Crystal & Symmetry & System & Method & Remark & Result \\
\hline
CoInSb & F$\bar{4}$3m & Ni$_\text{Co}$ defect, substituted fraction x = 1/8 & PBEsol+DMFT & - & largest paramagnetic-state d-shell local moment at long times 0.151 μ_B; largest equal-time local magnetic moment of any d shell 1.351 μ_B \\
CsCl-type AlIr & - & Mo$_\text{Ir}$ defect, 6.25% Mo substitution & PBEsol+DMFT & - & largest paramagnetic-state d-shell local moment at long times 0.202 μ_B; largest equal-time local magnetic moment of any d shell 1.595 μ_B \\
Mn$_5$Si$_3$ & P6$_3$/mcm & - & PBEsol+DMFT & - & largest paramagnetic-state d-shell local moment at long times 0.935 μ_B; largest equal-time local magnetic moment of any d shell 2.156 μ_B \\
(110) CuRhYLa surface & F$\bar{4}$3m & 7.4 Å slab & PBEsol+DMFT & - & largest paramagnetic-state d-shell local moment at long times 0.052 μ_B; largest equal-time local magnetic moment of any d shell 1.213 μ_B; quasi-particle mass in units of the bare band mass 1.021 \\
(100) Ni$_4$Pd$_4$Pt surface & I4/mmm & 8.0 Å slab & PBEsol+DMFT & - & largest paramagnetic-state d-shell local moment at long times 0.736 μ_B; largest equal-time local magnetic moment of any d shell 1.063 μ_B; quasi-particle mass in units of the bare band mass 2.322 \\
NbTaO$_5$ & C2 & F$_\text{O}$ defect (site 1 of 6), substituted fraction x = 1/30 & PBEsol+DMFT & - & largest paramagnetic-state d-shell local moment at long times 0.819 μ_B; largest equal-time local magnetic moment of any d shell 1.506 μ_B \\
Mn2IrAl & F-43m & neutral Mn-on-Ir antisite, 32-atom cell & PBEsol+DMFT & - & largest paramagnetic-state d-shell local moment at long times 3.563 μ_B; largest equal-time local magnetic moment of any d shell 3.732 μ_B \\
WIr3Co2 & - & (110) film, about 8 Å thick (on the ordered crystal's own axes), with Ru for the outermost Co & PBEsol+DMFT & - & largest paramagnetic-state d-shell local moment at long times 0.498 μ_B; largest equal-time local magnetic moment of any d shell 1.621 μ_B; quasi-particle mass in units of the bare band mass 1.336 \\
SnFeAg$_2$Se$_4$ & Pmn2$_1$ & - & PBEsol+DMFT & - & largest paramagnetic-state d-shell local moment at long times 3.840 μ_B; largest equal-time local magnetic moment of any d shell 3.885 μ_B \\
Heusler GaCo$_2$Fe & - & Sn$_\text{Ga}$ defect, substituted fraction x = 1/8 & PBEsol+DMFT & - & largest paramagnetic-state d-shell local moment at long times 2.588 μ_B; largest equal-time local magnetic moment of any d shell 2.789 μ_B \\
palmierite-type strontium orthovanadate & - & H$_\text{O}$ defect (2-fold site), substituted fraction x = 1/16 & PBEsol+DMFT & - & largest paramagnetic-state d-shell local moment at long times 0.967 μ_B; largest equal-time local magnetic moment of any d shell 1.639 μ_B \\
Fe3AlGe & R-3m & - & PBEsol+DMFT & - & largest paramagnetic-state d-shell local moment at long times 1.096 μ_B; largest equal-time local magnetic moment of any d shell 1.992 μ_B; quasi-particle mass in units of the bare band mass 2.584 \\
chalcopyrite CuAlS2 & I-42d & Pd substituting for Al, 1 in 8 & PBEsol+DMFT & - & largest paramagnetic-state d-shell local moment at long times 0.085 μ_B; largest equal-time local magnetic moment of any d shell 0.660 μ_B \\
LaScAl2 & Fm-3m & Ti substituting for Sc, 1 in 8 & PBEsol+DMFT & - & largest paramagnetic-state d-shell local moment at long times 0.517 μ_B; largest equal-time local magnetic moment of any d shell 1.740 μ_B \\
Ag$_4$Ti$_3$ & I4/mmm & - & PBEsol+DMFT & - & largest paramagnetic-state d-shell local moment at long times 0.617 μ_B; largest equal-time local magnetic moment of any d shell 1.779 μ_B; quasi-particle mass in units of the bare band mass 1.539 \\
(100) Ni$_2$PtFe surface & I4/mmm & 7.3 Å slab & PBEsol+DMFT & - & largest paramagnetic-state d-shell local moment at long times 2.848 μ_B; largest equal-time local magnetic moment of any d shell 2.960 μ_B \\
NiCo$_5$S$_8$ & I$\bar{4}$m2 & - & PBEsol+DMFT & - & largest paramagnetic-state d-shell local moment at long times 0.460 μ_B; largest equal-time local magnetic moment of any d shell 1.565 μ_B \\
Fe (elemental iron) & Fm$\bar{3}$m & (111)-oriented surface, 7.9 Å slab & PBEsol+DMFT & - & largest paramagnetic-state d-shell local moment at long times 1.186 μ_B; largest equal-time local magnetic moment of any d shell 2.157 μ_B; quasi-particle mass in units of the bare band mass 2.356 \\
delta-CuTi & - & - & PBEsol+DMFT & - & largest paramagnetic-state d-shell local moment at long times 0.364 μ_B; largest equal-time local magnetic moment of any d shell 1.700 μ_B; quasi-particle mass in units of the bare band mass 1.314 \\
CuCo & R$\bar{3}$m & Au$_\text{Cu}$ defect (next to 3 Co and 9 Cu), 25% Au substitution & PBEsol+DMFT & - & largest paramagnetic-state d-shell local moment at long times 1.119 μ_B; largest equal-time local magnetic moment of any d shell 1.711 μ_B \\
Al$_4$Pt$_2$Co & R$\bar{3}$m & - & PBEsol+DMFT & - & largest paramagnetic-state d-shell local moment at long times 0.090 μ_B; largest equal-time local magnetic moment of any d shell 1.356 μ_B; quasi-particle mass in units of the bare band mass 1.133 \\
CoFeTi$_2$Sb$_2$ & P$\bar{4}$m2 & - & PBEsol+DMFT & - & largest paramagnetic-state d-shell local moment at long times 0.932 μ_B; largest equal-time local magnetic moment of any d shell 1.853 μ_B \\
CoAgF$_4$ & P2/m & Rh$_\text{Co}$ defect, substituted fraction x = 1/4 & PBEsol+DMFT & - & largest paramagnetic-state d-shell local moment at long times 2.870 μ_B; largest equal-time local magnetic moment of any d shell 2.894 μ_B \\
Co$_6$TaTi$_5$ & Cmmm & - & PBEsol+DMFT & - & largest paramagnetic-state d-shell local moment at long times 0.550 μ_B; largest equal-time local magnetic moment of any d shell 1.624 μ_B; quasi-particle mass in units of the bare band mass 1.757 \\
(10$\bar{1}$0) WV$_2$ surface & P$\bar{3}$m1 & 3.7 Å slab & PBEsol+DMFT & - & largest paramagnetic-state d-shell local moment at long times 0.306 μ_B; largest equal-time local magnetic moment of any d shell 1.886 μ_B; quasi-particle mass in units of the bare band mass 1.226 \\
β-Sr2SiO4 & P21/c & Cu substituting for Si, 1 in 4 & PBEsol+DMFT & - & largest paramagnetic-state d-shell local moment at long times 0.558 μ_B; largest equal-time local magnetic moment of any d shell 1.011 μ_B \\
Pt$_4$Pd$_4$Fe & C2/m & - & PBEsol+DMFT & - & largest paramagnetic-state d-shell local moment at long times 2.928 μ_B; largest equal-time local magnetic moment of any d shell 3.058 μ_B \\
NbCo2 & P63/mmc & (10-10) surface, 4.1 Å film & PBEsol+DMFT & - & largest paramagnetic-state d-shell local moment at long times 0.480 μ_B; largest equal-time local magnetic moment of any d shell 1.771 μ_B; quasi-particle mass in units of the bare band mass 1.602 \\
Al$_7$Fe$_5$La & C2 & - & PBEsol+DMFT & - & largest paramagnetic-state d-shell local moment at long times 1.583 μ_B; largest equal-time local magnetic moment of any d shell 2.216 μ_B \\
WFeBa$_2$O$_6$ double perovskite & Fm$\bar{3}$m & Bi$_\text{Fe}$ defect, substituted fraction x = 1/4 & PBEsol+DMFT & - & largest paramagnetic-state d-shell local moment at long times 3.871 μ_B; largest equal-time local magnetic moment of any d shell 3.898 μ_B \\
Fe2Ir & Cmcm & (001) surface, 10.1 Å film & PBEsol+DMFT & not the ground state & largest paramagnetic-state d-shell local moment at long times 1.859 μ_B; largest equal-time local magnetic moment of any d shell 2.450 μ_B; quasi-particle mass in units of the bare band mass 2.756 \\
(010) Cu$_3$Ba$_2$O$_5$ surface & Immm & 3.9 Å slab & PBEsol+DMFT & - & largest paramagnetic-state d-shell local moment at long times 0.353 μ_B; largest equal-time local magnetic moment of any d shell 0.859 μ_B; quasi-particle mass in units of the bare band mass 1.746 \\